TaTi₂Ge₂Si₄ [#3] / DFT (PBE) / density: 6.598 g/cm³ / mean distance to the nearest neighbour: 2.590 Å / lattice constant a: 4.812 Å / lattice constant b: 6.685 Å / lattice constant c: 4.818 Å / β of the conventional cell: 119.8 °
Hf3Zr3C4N2 [P321] / revTPSS (remark: doubtful: it includes the strain energy of another functional's geometry) / formation energy: -1.2 eV per atom
Bi₂OS₂, two-dimensional crystal / PBE0@PBE / calculated widest gap near the Fermi level: 2.059 eV / calculated gap between filled and empty levels: 2.059 eV
Hf₄CP₄ [#139], (100) surface plane, 9.1 Å thick / DFT (PBE) / ionization energy: 4.6 eV
CuSn₄ [#68], (110) surface plane, 11.3 Å thick / DFT (PBE) / work function: 4.1 eV
Sn3Ge3N8 [Pm], neutral Sn-on-Ge antisite (site 3 of 3), 28-atom cell / HSE06@PBE / calculated widest gap near the Fermi level: 1.880 eV / calculated gap between filled and empty levels: 1.880 eV
TiMoN [#109] / DFT (r2SCAN) / density of states within about 0.2 eV of the Fermi level: 0.770 states/eV per atom
NbMn, film, in (010) orientation,, slab thickness ca. 11 Å, Miller indices {110} in the underlying cubic lattice, V substitution at the outermost Mn positions / DFT (LDA) / work function: 4.5 eV
demicheleite-(I) (BiSI) [Pnma], (010) surface, 8.3 Å film / PW91 / ionization energy: 6.1 eV; vs observed: BiSI (Pnma): ionisation energy = 6.1 eV (approximate; BiOI contamination observed on sample surface)
Zn3GeO4 [R3m], neutral Ge vacancy, 32-atom cell / rev-vdW-DF2 / mean outward shift of the defect site's first shell of neighbours: 0.213 Å / largest shift of a host atom: 0.508 Å
MnP-type PdGe, (010) surface plane, 3.6 Å thick / DFT (PBE) (remark: doubtful: it includes the strain energy of another functional's geometry) / surface energy: 0.8 J/m²
CsInO₂ [#194] / PW91 / calculated widest gap near the Fermi level: 2.134 eV / calculated gap between filled and empty levels: 2.134 eV
Ti₂ZrCN₂ [#107] / PET-OMat-S (machine-learned potential) (remark: without LO-TO splitting) / highest zone-center phonon: 643 cm⁻¹
Mg₅SSe₃Te [#44], (100) surface plane, 4.3 Å thick / AM05 / electron affinity: 2.8 eV
B2 NiAl, (110) surface plane, 8.0 Å thick / DFT (LDA) / surface energy: 1.9 J/m²
IrTe₂ [#12], (100) surface plane, 10.1 Å thick / optB88-vdW / surface energy: 0.8 J/m²
HgZnS₂ [#156], (112̄0) surface plane, 3.9 Å thick / DFT (PBEsol) / surface energy: 0.2 J/m²
Hf3ZrSe8 [P-3m1], sheet, 2 layers / HSE06@PBE / electron affinity: 4.7 eV
Sc₂AlN₃ [#36], lead replacing aluminum, 1 of 6 replaced / DFT (PBE) / net spin moment of the cell: 0.926 μB / largest spin moment on one atom: 0.102 μB
ScSe, (001) film, about 8 Å thick, with Pb for the outermost Sc / DFT (PBEsol) / work function: 3.2 eV
TiReFeCo [#99] / DFT (PBEsol) / density of states within about 0.2 eV of the Fermi level: 1.245 states/eV per atom / mean Fermi velocity: 1.890 10⁵ m/s / spin polarisation near the Fermi level: -27.86 % / largest spin moment on one atom: 1.513 μB
Hf2Zr2C3N [R-3m], (11-20) surface, 6.5 Å film / DFT (PBEsol) / surface energy: 3.5 J/m²
Th₂SiGe, film, in (010) orientation,, about 12 Å thick, orientation given in the ordered crystal's axes, with zirconium in place of the outermost thorium / DFT (PBEsol) / mean distance to the nearest neighbour: 2.790 Å / height between the outermost atoms: 10.09 Å / distance from a replaced site to the nearest atom of the rest of the film: 2.658 Å
CoTiF₆ [#225], neutral missing fluorine atom, 32 atoms per supercell, pure elements as reference / DFT (PBEsol) (remark: not the ground state) / formation energy: 4.1 eV